Calculated properties

PBEsol ΔSCF on r²SCAN+rVV10 geometries run on hydroxylated alpha-phase Al2O3 (0001) with 15.3 × 10¹⁴ bridging OH groups per cm², O atom (in a molecule with no bond to the surface; bonded to C and Si; one of 4 alike) of intact adsorbed Si(OEt)4, surface coverage 0.73 nm⁻² (remark: not checked against measurements) finished: O 1s core-level shift relative to O bonded to C and Si in gas-phase TEOS = -0.57 eV
rev-vdW-DF2 with HSE06 band edges run on Aurivillius-phase SrBi2Ta2O9 in Cmc21, Er on Sr's site, with the pure elements as reservoirs (remark: the guest's 4f shell is frozen; not checked against measurements) finished: formation energy ΔE_f with the Fermi level at the center of the bandgap = -1.78 eV, most stable charge state with the Fermi level at midgap = 1 e
rev-vdW-DF2 run on surface reaction Al(CH3CH(CH2)CH3)Cl2(ads) → Al(CH3CH(CH2)CH3)Cl(ads) + Cl(ads) on aluminum-terminated NiAl(100) (remark: this method missed its lab check) finished: forward barrier E_a,fwd, referenced to the adsorbed reactant = 0.23 eV, apparent activation energy relative to the gas-phase reactant = -2.48 eV
harmonic transition-state theory on optB88-vdW//rev-vdW-DF2 run on reaction Rh(C2H4)2(acac)* → Rh(CH3C(O)CHC(CH2)O)(C2H4)2* + H* on Rh(111) precovered with 5.1 C2H5 per nm², 1.57 nm² cell, acac: acetylacetonate (remark: the same calculation in rev-vdW-DF2 missed its lab check on clean surfaces' barriers; the barrier may be too high, as the path starts above the reactants' lowest state; may be too fast, as any rise to the separated fragments isn't counted) finished: log10(k_1/s⁻¹), forward step, T = 200 °C = -3.1, log10(k_1/s⁻¹), forward step, T = 300 °C = -0.5, log10(k_1/s⁻¹), forward step, T = 400 °C = 1.3, log₁₀ of the reaction probability per gas-surface collision at 300 °C, without blocking by the layer = -10.3
rev-vdW-DF2 run on reaction Ru(dmbd)(CO)* → Ru(CO)* + dmbd* on Al/Ru-terminated RuAl(110), dmbd: 2,3-dimethylbutadiene (remark: close to its periodic image, so may depend on the cell's size) finished: r(Ru···C) of the scissile bond in the transition structure = 2.57 Å, magnitude of the imaginary vibrational wavenumber at the saddle point, slab kept rigid = 58 1/cm, transition-state net Bader charge of the adsorbate = -0.91 e, ZPVE correction to the forward barrier height = 0.00 eV
HSE06 run on ordered ZnSe0.25S0.75 in P-43m, B incorporated on the S sublattice, ordered alloy finished: emission bandwidth at room temperature for electron capture by a center of charge 0 = 0.38 eV
ωB97M-V/SMD//B3LYP-D4 run on the aqueous oxidation of the Si-Ge bond of Si(OH)-Ge at a corner of a ten-atom cage cut from silicon and capped with H, as on a (111) face, with Si elsewhere (a cluster model of SiGe) by H2O2, 3 further explicit waters, etchant at 1 mol/L, multistep oxidation (remark: this method missed its lab check) finished: E_elec(RC) rel. to isolated reactants = -41.9 kJ mol⁻¹, E_el(TS1) − E_el(separated reactants) for Si–O bond formation with H transfer = 18.2 kJ mol⁻¹, electronic energy of INT1 (adduct) relative to the isolated reactants = 14.9 kJ mol⁻¹, electronic energy of the hydrogen-transfer transition state (TS2) referenced to the infinitely separated reactants = 29.6 kJ mol⁻¹, ΔE_el(separated reactants → adduct IM2) = 13.6 kJ mol⁻¹, electronic energy of the third transition state relative to the separated reactants (Ge-O forms, Si-Ge breaks, O-O breaks and 3 H transfers) = 38.4 kJ/mol
r2SCAN run on monoclinic HfO2 in P21/c, pair made of Ba incorporated on the Hf sublattice and the H interstitial, charge -1, atom: O with 1 H at 0.98 Å, 2 Hf at 2.16 to 2.20 Å, 1 O at 2.56 Å and 1 Ba at 2.61 Å, 1.0 Å from the defect finished: QTAIM atomic charge of O in the ground state = -1.34 e, defect-induced change in the Bader charge on oxygen = -0.05 e
HSE06 run on zircon-type HfSiO4, pair made of F incorporated on the O sublattice and a vacant Hf site, 0 charge state, S = 1/2, symmetry close to C1 (remark: this charge is never the stable one) finished: sum of F atomic spin populations = 0.00 electrons, sum of Hf atomic spin populations = -0.01 electrons, sum of O atomic spin populations = 1.01 electrons, sum of Si atomic spin populations = -0.01 electrons
LAK on r²SCAN geometries run on amorphous InZnO_x (In/Zn = 1/2), O atom (neighbours Zn at 1.93 Å (which has 4 O), In at 2.06 Å (5 O), In at 2.14 Å (6 O); 3.21 Å from the defect) at an O vacancy holding one H (charge +1; as H on metal; the missing O was bonded to 3 Zn; nearest metals Zn at 1.7 Å, Zn at 1.8 Å, Zn at 2.7 Å, Zn at 2.9 Å and Zn at 3.2 Å) (remark: such values missed their lab check; a learned potential made the glass) finished: ¹⁷O quadrupolar coupling constant C_Q = 3.14 MHz, quadrupolar asymmetry parameter η_Q = 0.61
dielectric-dependent r²SCAN hybrid on r²SCAN geometries run on AlN in P63mc, H_i at a pure-edge threading dislocation with b = 1/3⟨11-20⟩, Burgers vector 1/3⟨11-20⟩, line along [0001], glide plane (1-100), core structure: 4 ring, one defect per 10.0 Å of line (remark: the same calculation in r2SCAN missed its lab check in Si; the clean core has a lower form, which was corrected for; the core shifts or is rebuilt, so it depends on the defects' spacing) finished: binding energy to the dislocation in charge state +1 (positive = attractive) = 2.24 eV
HISS run on C on O's site with added H near the interface of amorphous SiO2 on amorphous InGaZnO4, 6.4 Å into the amorphous InGaZnO4 from interface 2 (remark: one site in one model; includes a wider rearrangement of the stack; an unsure charge correction; not checked against measurements) finished: energy required to remove the H atom to a free neutral atom at fixed defect charge +5 = 5.55 eV, binding energy E_b referenced to an isolated H atom, positive for a bound state, for the Fermi level at the conduction band minimum of amorphous InGaZnO4 = 2.81 eV
PW6B95-D3(BJ)//ωB97X-D3(BJ) run on reactant complex of the gas-phase ligand exchange Ta((CH3)3CN)(N(CH3)2)3 + BH3 → TaH((CH3)3CN)(N(CH3)2)2 + BH2N(CH3)2, singlet state (remark: not checked against measurements) finished: H_rel (298 K, separated reactants as zero) = -175.3 kJ mol⁻¹
HSE06 ΔSCF on r²SCAN geometries run on ordered Hf0.5Zr0.5O2 in Pc, pair made of C incorporated on the O sublattice and Si incorporated on the Hf sublattice, polar orthorhombic phase, Hf and Zr in alternate (001) planes, charge +2, on the O site with 2 Hf at 2.12 to 2.24 Å and 2 Zr at 2.15 to 2.26 Å, atom: O with 1 Si at 1.69 Å, 1 Zr at 2.19 Å and 1 Hf at 2.25 Å, 1.7 Å from the defect (remark: such values missed their lab check) finished: O 1s XPS chemical shift vs. the equivalent site in the defect-free crystal = 0.87 eV, O 1s core-level binding energy shift relative to the average over O sites in the perfect crystal = 0.63 eV
CCSD(T) with a fixed core hole on r²SCAN+rVV10 geometries run on gaseous butanethiol (BuSH), C atom (bonded to 2 H and 2 C; the higher in binding energy of 2 such), free molecule finished: XPS chemical shift of C 1s vs. C bonded to 4 H in CH4(g) = -0.18 eV
HSE06 on r²SCAN+rVV10 geometries run on F-doped 2H-WSe2 (P63/mmc, 6.25% of Se sites substituted, 2.0×10²¹ cm⁻³), no SOC, bulk layered, periodic neutral dopants at the undoped r2SCAN+rVV10 lattice constants, m site (remark: not checked against measurements; another form is close in energy, and other methods may prefer it) finished: E_c(0.25 of K→H) − E_CBM in the undoped host = 0.260 eV, Δ(E_valley − E_CBM) on doping for the conduction valley at fraction 0.25 from K toward H = -0.006 eV, energy of the K valence-band valley below the valence-band maximum in the undoped host = 0.192 eV, doping-induced change in the energy separation between the valence band maximum and the valence valley at K = 0.002 eV
PBEsol ΔSCF on r²SCAN+rVV10 geometries run on bare Ru(0001), surface Ru atom (bonded to 9 Ru, and to O of the adsorbate; level with the adsorbate-free surface's top heavy atom) beside intact adsorbed BuPO3H2, coverage 0.63 per nm² (remark: its lab check passed, but had no case like this) finished: BE(Ru 3d5/2) relative to the Fermi edge with single-line experimental calibration = 279.89 eV, Ru 3d5/2 binding energy shift relative to the substrate peak = -0.11 eV
binary-encounter-Bethe (BEB) theory on G0W0 levels//ωB97X-D3(BJ) run on gaseous CF2=CH, name: 2,2-difluorovinyl radical (remark: not checked against measurements) finished: electron energy at which the ionization cross section peaks = 98 eV
HSE06 run on near-interface P–H complex (P on the Si site) in Si4O5N2/Si(001), 7.7 Å from interface 1 on the Si side (remark: one site in one model) finished: total spin magnetisation in charge state 0 = 0.00 μB
r²SCAN on HSE06 geometries run on rutile GeO2 in P42/mnm, Tc incorporated on the Ge sublattice, charge 0, spin 3/2, about D2h symmetry, nucleus: Ge with 6 O at 1.86 to 1.91 Å, 3.46 Å from the atom with the most spin, mean of 4 alike (remark: the isotropic part lacks core polarization) finished: a_iso(⁷³Ge) = -2.08 MHz, uniaxial part (A∥ − A_iso)/2 of the Ge-73 hyperfine tensor = -0.14 MHz
RPBE on rescaled rev-vdW-DF2 geometries run on outward diffusion of P at the Ni/Si-terminated NiSi(111) surface, axes b < a < c, 1.3 P atoms/nm², from its most stable site 2.15 to 4.3 Å deep to that up to 2.15 Å deep (remark: not checked against measurements; metastable, as a structure with a displaced host atom lies over 1 eV lower; the saddle leads to a state with a displaced host atom; not the effective barrier, as the route passes a lower minimum that would trap the atom) finished: energy of the saddle point relative to the starting site, without zero-point energy = 0.00 eV
binary-encounter-Bethe (BEB) theory on G0W0 levels//ωB97X-D3(BJ) run on gaseous SiO, name: silicon monoxide (remark: not checked against measurements) finished: electron-impact total ionization cross section (TICS) at 100 eV = 4.63 Å², electron-impact total ionization cross section (TICS) at 200 eV = 3.70 Å², electron-impact total ionization cross section (TICS) at 500 eV = 2.19 Å², electron-impact total ionization cross section (TICS) at 1000 eV = 1.33 Å²
r²SCAN+rVV10 run on Pbcn-phase HfO2 with La and Nb substituting 6.25% and 6.25% of the cations, respectively, lattice-matched to the polar phase's (001) plane under 0% biaxial strain, own minimum-energy orientation, cation disorder from a single Hf28La2Nb2O64 SQS (remark: not checked against measurements) finished: relative energy (polar Pca2_1 film = 0) = 68.5 meV per formula unit
r2SCAN run on an interstitial O2 molecule in amorphous Ga-Zn oxide (Ga:Zn = 5:1), charge -1, as a superoxide ion, with O bonded to Ga at 2.05 Å, and O bonded to Ga at 2.07 Å, Zn at 2.38 Å (remark: a learned potential made the glass) finished: O–O bond length = 1.331 Å, harmonic wavenumber of the highest localised defect vibration (host immobilised) = 1161 1/cm, mean Bader atomic charge Q_B of the specified O atoms = -0.39 e
TASK on r²SCAN+rVV10 geometries run on a shorted capacitor of polar (Pca21) Hf0.5Zr0.5O2 (001) between O-ended RuO2(100) electrodes, 8 cation planes thick, ordered alloy, rutile RuO2 strained to fit the film, abrupt single-domain model, polarization counted from cubic fluorite, with 1/2 N added for each outermost cation at its top interface, polarized away from the top interface (remark: not checked against measurements; sensitive to spin; sensitive to spin in the reference capacitor; the reference film became distorted at an interface) finished: electron barrier shift ΔΦ_e at the upper interface (nonstoichiometric minus stoichiometric) = -0.36 eV
ωB97M-V//ωB97X-D3(BJ) run on gas-phase insertion ScCp2Cl + SiCl2 → Sc(SiCl3)Cp2 (remark: this method missed its lab check on transition metals' reaction enthalpies; the bond is only partly broken in the product) finished: enthalpy of reaction at 298 K = -103.2 kJ mol⁻¹, Gibbs free energy of reaction at 100 °C and 1 bar = -32.0 kJ mol⁻¹, Gibbs free energy of reaction at 200 °C and 1 bar = -12.2 kJ mol⁻¹, Gibbs free energy of reaction at 300 °C and 1 bar = 7.4 kJ mol⁻¹, Gibbs free energy of reaction at 400 °C and 1 bar = 26.9 kJ mol⁻¹
HSE06 ΔSCF run on Al2O3 (amorphous) on Ga2O3(-201) (β phase), Al atom (bonded to 6 O at 1.91 to 2.14 Å; 3.5 Å from the defect's centre; 4.6 Å into the amorphous Al2O3 from the other interface) at interstitial H (charge +1; 4.5 Å into the amorphous Al2O3 from the interface) in a stack (remark: atoms' shifts narrowly missed their lab check; one small model of the interface; the glass has partly ordered; includes a wider rearrangement of the stack; the frozen core made Al's shifts 12% off in test molecules) finished: Al 2p binding energy shift with respect to the same atom without the defect = 0.66 eV
RPBE at r²SCAN's lattice run on rutile SnO2 in P42/mnm, N on O's site, charge -1, C2v symmetry, local vibrational mode: the only one, mainly a stretch of Sn-N (remark: its lab check passed, but had no case like this) finished: harmonic wavenumber = 869 1/cm
binary-encounter-Bethe (BEB) theory on G0W0 levels//ωB97X-D3(BJ) run on gaseous CH2, name: methylene (remark: not checked against measurements) finished: electron-impact total ionization cross section (TICS) at 100 eV = 2.80 Å², electron-impact total ionization cross section (TICS) at 200 eV = 2.19 Å², electron-impact total ionization cross section (TICS) at 500 eV = 1.27 Å², electron-impact total ionization cross section (TICS) at 1000 eV = 0.763 Å²
ωB97X-D3(BJ) run on gaseous RhH2(CH3)(PF3)3 finished: dipole moment μ = 0.70 D
HSE06 on r²SCAN geometries run on amorphous In-Zn oxide (In:Zn = 5:1), Zn atom (bonded to 5 O; 2.67 Å from the defect) at interstitial H (charge -1; as H on metal; nearest metals In at 1.9 Å, In at 2.0 Å, Zn at 2.7 Å, In at 2.9 Å and In at 3.5 Å) (remark: such values missed their lab check; a learned potential made the glass; usually not the lowest form at this charge; includes a lasting rearrangement of the glass) finished: ⁶⁷Zn quadrupole coupling constant (C_Q) = -18.3 MHz
r²SCAN ΔSCF run on amorphous GaZnO_x (Ga/Zn = 2/1), O atom (neighbours Ga at 1.89 Å (which has 4 O), Ga at 1.92 Å (4 O), Ga at 1.94 Å (4 O); 2.19 Å from the defect) at an O vacancy (charge +2; the missing O was bonded to 3 Ga; nearest metals Ga at 1.7 Å, Ga at 1.9 Å, Ga at 2.5 Å, Ga at 3.3 Å and Zn at 3.3 Å) (remark: not checked against measurements; a learned potential made the glass; includes a lasting rearrangement of the glass; without the cell's charged background, about 0.2 eV higher per unit of positive charge) finished: O 1s XPS binding energy shift vs. the mean over O atoms in the defect-free film = 0.71 eV